First-principles data

InAlGa2As3Sb (space group P1), Cd substituting for In, 1 in 4 by PBEsol -> a-axis length 4.136 Å, lattice constant b 7.197 Å, unit cell dimension c 7.237 Å, average distance from the dopant site to its 4 nearest neighbors 2.615 Å, per-atom volume change ΔV/V_0 -0.475 %
hcp zinc metal (space group P6₃/mmc) by PBEsol -> a-axis length 2.609 Å, unit cell dimension c 4.815 Å, mass density 7.649 g cm⁻³, average nearest-neighbor distance 2.609 Å, average distance between Zn and its 12 nearest neighbours 2.725 Å; vs experiment: a = 2.665, c = 4.947 Å (hcp, 298 K), density = 7133 kg/m³ (hcp, 298 K)